DFT-LDA predicts that Heusler MnNi$_2$Ge (No. 225) (under an applied pressure of 5 GPa) has an average DOS within approximately ±0.2 eV of the Fermi level of 0.670 states/eV per atom, an average band velocity magnitude at E$_F$ of 3.853 10⁵ m/s, a spin polarization near the Fermi level of -25.95 % and a largest local magnetic moment (spin contribution) of 3.035 Bohr magnetons.
DFT (PBE) gives In (Im-3m) (started as I4/mmm) an average DOS within approximately ±0.2 eV of the Fermi level of 0.474 states/eV per atom, an average band velocity magnitude at E$_F$ of 14.57 10⁵ m/s, a single-crystal elastic constant C11 of 34.42 GPa, a single-crystal elastic constant C12 of 35.65 GPa, a single-crystal elastic constant C44 of 9.58 GPa and an E − E$_{bcc}$ of -0.11 meV per atom.
DFT (PBE) gives Ag$_2$CoAl (No. 225) an average DOS within approximately ±0.2 eV of the Fermi level of 1.128 states/eV per atom, an average band velocity magnitude at E$_F$ of 2.748 10⁵ m/s, a spin polarization near the Fermi level of -67.95 % and a largest local magnetic moment (spin contribution) of 1.379 Bohr magnetons.
DFT (PBEsol) predicts that Sn$_2$FeNbO$_6$ (No. 123) has an average DOS within approximately ±0.2 eV of the Fermi level of 0.337 states/eV per atom, a spin polarization near the Fermi level of -53.49 % and a largest local magnetic moment (spin contribution) of 2.714 Bohr magnetons.
DFT (r2SCAN) gives TaNb$_2$VC$_2$ (No. 8) (+3.6% [100] uniaxial strain) an average DOS within approximately ±0.2 eV of the Fermi level of 0.320 states/eV per atom, a strain energy E$_s$ of 10.18 meV per atom and a uniaxial stress σ (positive in tension) of 7.597 GPa.
DFT-LDA gives rock-salt vanadium carbide (No. 225) an average DOS within approximately ±0.2 eV of the Fermi level of 0.530 states/eV per atom and an average band velocity magnitude at E$_F$ of 4.923 10⁵ m/s.
DFT (r2SCAN) predicts that ThAl (Cmcm) (+3.6% uniaxial strain along [100], other dimensions held) has an average DOS within approximately ±0.2 eV of the Fermi level of 0.951 states/eV per atom, an average band velocity magnitude at E$_F$ of 3.547 10⁵ m/s, a strain energy E$_s$ of 10.90 meV per atom and a uniaxial stress σ (positive in tension) of 3.705 GPa.
DFT (r2SCAN) predicts that Mn$_2$FeCo (No. 47) (+0.5% equibiaxial strain in (001)) has an average DOS within approximately ±0.2 eV of the Fermi level of 0.476 states/eV per atom, an average band velocity magnitude at E$_F$ of 2.903 10⁵ m/s, a spin polarization near the Fermi level of 62.35 % and a largest local magnetic moment (spin contribution) of 2.864 Bohr magnetons.
DFT (PBE) predicts that TaWN$_2$ (No. 25) has an average DOS within approximately ±0.2 eV of the Fermi level of 0.403 states/eV per atom and an average band velocity magnitude at E$_F$ of 4.937 10⁵ m/s.
DFT (PBE) gives NiSb2 (Pnnm) an average DOS within approximately ±0.2 eV of the Fermi level of 0.431 states/eV per atom.
RPBE gives TiMoN (P3m1) an average DOS within approximately ±0.2 eV of the Fermi level of 0.440 states/eV per atom and an average band velocity magnitude at E$_F$ of 4.633 10⁵ m/s.
DFT (r2SCAN) predicts that Be5Hf (P6/mmm) has an average DOS within approximately ±0.2 eV of the Fermi level of 0.212 states/eV per atom.
DFT (PBEsol) gives CuBi (P63/mmc) (+3.6% uniaxial strain along [1-100], other dimensions held) an average DOS within approximately ±0.2 eV of the Fermi level of 0.417 states/eV per atom, an average band velocity magnitude at E$_F$ of 8.476 10⁵ m/s, a strain energy E$_s$ of 8.935 meV per atom and a uniaxial stress σ (positive in tension) of 3.962 GPa.
DFT-LDA gives ordered Hf$_{0.5}$Zr$_{0.5}$N (No. 187) an average DOS within approximately ±0.2 eV of the Fermi level of 0.258 states/eV per atom.
DFT (PBE) predicts that L12 Fe$_3$Pt (No. 221) has an average DOS within approximately ±0.2 eV of the Fermi level of 1.140 states/eV per atom, an average band velocity magnitude at E$_F$ of 3.185 10⁵ m/s, a spin polarization near the Fermi level of -37.42 % and a largest local magnetic moment (spin contribution) of 2.620 Bohr magnetons. When it is measured, the ordered moment is 2.7 μB (ordered fcc, for Fe).
DFT-LDA gives body-centered tetragonal tin (No. 139) an average DOS within approximately ±0.2 eV of the Fermi level of 0.506 states/eV per atom and an average band velocity magnitude at E$_F$ of 15.63 10⁵ m/s.
DFT (PBE) predicts that a free-standing 2D crystal of NbSe$_2$ (niobium diselenide) (in the NbS$_2$ lattice) has an average DOS within approximately ±0.2 eV of the Fermi level of 0.917 states/eV per atom.
optB88-vdW gives ordered PtS$_{0.5}$Se$_{1.5}$ (No. 8) an average DOS within approximately ±0.2 eV of the Fermi level of 0.195 states/eV per atom.
DFT (r2SCAN) gives fluorite-type ScH2 (Fm-3m) an average DOS within approximately ±0.2 eV of the Fermi level of 0.219 states/eV per atom and an average band velocity magnitude at E$_F$ of 6.051 10⁵ m/s.
PBE+D3(BJ) gives TaPtS$_2$Se$_2$ (No. 164) an average DOS within approximately ±0.2 eV of the Fermi level of 0.343 states/eV per atom.
DFT-LDA gives Ba$_3$NiP$_2$O (No. 123) an average DOS within approximately ±0.2 eV of the Fermi level of 0.611 states/eV per atom and a largest local magnetic moment (spin contribution) of 0.002 Bohr magnetons.
optB88-vdW gives MoReS$_4$ (No. 8) ((100)-plane biaxial strain: +1%, cell clamped out of plane) an average DOS within approximately ±0.2 eV of the Fermi level of 0.478 states/eV per atom.
DFT (r2SCAN) gives RuNi (R-3m) (+1.5% biaxial strain in the (0001) plane) an average DOS within approximately ±0.2 eV of the Fermi level of 1.263 states/eV per atom and an average band velocity magnitude at E$_F$ of 3.915 10⁵ m/s.
DFT (PBE) gives AuMn (No. 221) (remark: not the ground state) an average DOS within approximately ±0.2 eV of the Fermi level of 0.617 states/eV per atom, an average band velocity magnitude at E$_F$ of 5.948 10⁵ m/s, a spin polarization near the Fermi level of -49.13 % and a largest local magnetic moment (spin contribution) of 3.771 Bohr magnetons. Measurements on AuMn (distorted CsCl type, P4/mmm) find an ordered moment of 3.5 μB (for Mn).
revPBE gives ZrTa2C3 (P-3m1) an average DOS within approximately ±0.2 eV of the Fermi level of 0.280 states/eV per atom.
DFT (PBE) predicts that ScPb$_2$BiS$_6$ (No. 225) (in the ScPb$_2$TaS$_6$ lattice) has an average DOS within approximately ±0.2 eV of the Fermi level of 0.445 states/eV per atom.
r²SCAN+rVV10 gives In$_4$P$_2$NSb (No. 160) an average DOS within approximately ±0.2 eV of the Fermi level of 0.109 states/eV per atom.
DFT (PBEsol) predicts that PdCo3GeSi3 (R3) has an average DOS within approximately ±0.2 eV of the Fermi level of 0.441 states/eV per atom.
DFT (PBEsol) predicts that CuO (cupric oxide) (No. 131) has an average DOS within approximately ±0.2 eV of the Fermi level of 0.562 states/eV per atom and an average band velocity magnitude at E$_F$ of 2.946 10⁵ m/s.
DFT (PBEsol) predicts that HfNiGe2 (Pmn21) (+2.4% uniaxial strain along [001], other dimensions held) has an average DOS within approximately ±0.2 eV of the Fermi level of 0.410 states/eV per atom, a strain energy E$_s$ of 4.970 meV per atom and a uniaxial stress σ (positive in tension) of 4.518 GPa.
DFT (r2SCAN) predicts that VNbO$_4$ (No. 119) (-2.25% [001] uniaxial strain) has an average DOS within approximately ±0.2 eV of the Fermi level of 0.283 states/eV per atom, a spin polarization near the Fermi level of 84.66 % and a largest local magnetic moment (spin contribution) of 1.795 Bohr magnetons.
DFT (r2SCAN) gives AlB2-type tantalum diboride an average DOS within approximately ±0.2 eV of the Fermi level of 0.332 states/eV per atom and an average band velocity magnitude at E$_F$ of 8.981 10⁵ m/s.